* Ni12In10SnBi3 (R3m), (0001) surface, slab: large: BEEF-vdW, on RPBE's structures adsorption energy of C by BEEF-vdW 2.97 eV, adsorption energy of CH3 by BEEF-vdW 0.99 eV, adsorption energy of C less that of CH3 by BEEF-vdW 1.98 eV
* Sr3P2O (R-3c, No. 167): r2SCAN volume 23.9 Å³ per atom